Computed values

- BaLi2 [#191]: PET-OMat-S (machine-learned potential) (remark: without LO-TO splitting) top zone-centre optical mode 265 cm^-1